{"formula": "Na₂LiWO₃F₃", "sg": "R3, no. 146", "xc": "r2SCANh", "remark": "doubtful: the cell and its end members may not have kept one structure", "ΔE_mix vs. R3 Na₃WO₃F₃ and R3 Li₃WO₃F₃ [meV/atom]": 8.861}